Within PBEsol, In₄CuAg in P4/mmm, #123 is found to have an energy of formation of -0.03 eV/atom.
Within PBEsol, W8Hg in I4/mmm (+2.4% uniaxial strain along [001]) is found to have a lowest optical phonon at the zone centre (negative if imaginary) of 66.87 cm⁻¹.